Computed values

LDA (VWN) gives fluorite-type cobalt disilicide (space group Fm-3m) ((001) biaxial strain, ε = -0.75%) a DOS within ~0.2 eV of E_F of 0.348 states/eV per atom and an avg. Fermi velocity v_F of 7.385 10⁵ m/s.